Computed values

Crystal  Symmetry  Case  Theory  Remark  Surface energy per unit area [J/m^2]
Cs3LuAs2 (cesium lutetium arsenide)  Immm  (121) slab  r2SCAN+rVV10  -  0.1
omeiite (OsAs$_2$)  -  (110) surface plane  r2SCAN+rVV10  -  1.9
(111)-oriented LaNiH$_4$ surface  Cmcm  nonmagnetic calculation  r²SCAN  -  0.8
(112)-oriented Hf$_2$Te surface  I4/mmm  -  r2SCAN+rVV10  -  0.5
(001)-oriented Ba$_3$Ca$_2$LaSi$_3$ surface  Pmmn  -  GGA-PBE  -  0.4
(01$\bar{1}$2)-oriented PbCd$_2$Br$_6$ surface  R$\bar{3}$m  -  r2SCAN+rVV10  -  0.2
(110)-oriented CaIrSi surface  P2$_1$3  -  r²SCAN  -  1.1
NaHf4IrBi2  I4/mcm  (110) surface  r²SCAN  -  0.3
KYS2  R-3m  (0001) surface  r²SCAN  -  0.6
(210)-oriented LiAcTe$_2$ surface  Fm$\bar{3}$m  -  r2SCAN+rVV10  perhaps lowered by a distortion  0.4
Mg3Au  P63/mmc  (11-23) surface  r²SCAN  -  1.0
CaAuSn  F-43m  (110) surface  r²SCAN  -  0.8
(10$\bar{1}$1)-oriented CdSnCl$_6$ surface  R$\bar{3}$  -  r2SCAN+rVV10  -  0.2
(0001)-oriented ThIr$_2$H$_2$ surface  P6/mmm  -  r2SCAN+rVV10  perhaps lowered by a distortion  1.9
YNiRuGe2  I-4m2  (001) surface, no spin  r²SCAN  -  1.4
(001)-oriented NbPt surface  Cmcm  -  GGA-PBE  -  2.2
(10$\bar{1}$1)-oriented Ca$_3$Au$_4$ surface  R$\bar{3}$  -  GGA-PBE  -  0.7
(0001)-oriented Fe$_3$GeTe$_2$ surface  P6$_3$/mmc  -  r2SCAN+rVV10  -  0.2
damiaoite (PtIn$_2$)  -  (331) surface plane  r2SCAN+rVV10  -  1.2
KNiIn4  Cmcm  (010) surface, no spin  r²SCAN  -  0.5
breithauptite (NiSb)  P6$_3$/mmc  (10$\bar{1}$0) surface plane, nonmagnetic calculation  r2SCAN+rVV10  -  1.1
TiTc  Pm-3m  (110) surface  GGA-PBE  -  2.5
(001)-oriented Rb$_3$Cu$_4$Se$_4$ surface  C2/m  -  GGA-PBE  -  0.2
(001)-oriented AcAlGe surface  Imma  -  r²SCAN  -  1.0
(110)-oriented La$_2$MgGe$_2$ surface  P4/mbm  -  r²SCAN  -  1.1
(021)-oriented ThGe$_2$ surface  Cmcm  -  r²SCAN  -  0.9
(010)-oriented LuNi surface  Cmcm  nonmagnetic calculation  GGA-PBE  -  1.0
(102)-oriented ottemannite Sn$_2$S$_3$ surface  -  -  r2SCAN+rVV10  -  0.3
(001)-oriented Rb$_4$Zr$_6$SbTe$_{11}$ surface  Pm  another termination  r²SCAN  -  0.4
(001)-oriented Ac$_2$RuGa surface  Pmmn  -  r2SCAN+rVV10  -  0.7
LiLaSn  F-43m  (210) surface  GGA-PBE  perhaps lowered by a distortion  0.6
(100)-oriented LaIrSi$_3$ surface  I4mm  -  r²SCAN  -  1.3